First-principles data

With r²SCAN, we obtain for CaSc16Al47 in I4/mmm a shear modulus of 74 GPa and a Young's modulus of 175 GPa.

Calculations on Ba4PtO6 in R-3c with r²SCAN+rVV10 yield a shear modulus of 42 GPa and a Young's modulus of 109 GPa.

Calculations on SmNaSe2 in R-3m with r²SCAN+rVV10 yield a shear modulus of 28 GPa and a Young's modulus of 69 GPa.

With r²SCAN, we obtain for CoTi2Zr in P4/mmm a shear modulus of 62 GPa and a Young's modulus of 158 GPa.